Simulation summary

Q: What does PBE give for the magnesium copper arsenide Mg₃Cu₃As₄ (space group No. 215)?
A: The density of electronic states g(E) within roughly 0.2 eV on either side of the Fermi level is 0.503 states/eV per atom.

Task: estimate the AM05 result for the niobium molybdenum nitride NbMoN₂ (space group No. 164) ((0001) in-plane biaxial strain of +2%, no out-of-plane cell relaxation).
Answer: density of electronic states g(E) within roughly 0.2 eV on either side of the Fermi level 0.402 states/eV per atom, average v_F 5.827 10⁵ m/s, strain energy 20.09 meV per atom and direction-averaged in-plane stress σ_ip (positive for tension) 14.64 GPa

Q: What does optB86b-vdW give for Ti2MoCN2 (space group Imm2)?
A: The density of electronic states g(E) within roughly 0.2 eV on either side of the Fermi level is 0.417 states/eV per atom.

Q: What does WC give for bcc Sb?
A: The density of electronic states g(E) within roughly 0.2 eV on either side of the Fermi level is 0.604 states/eV per atom and the average v_F is 14.47 10⁵ m/s.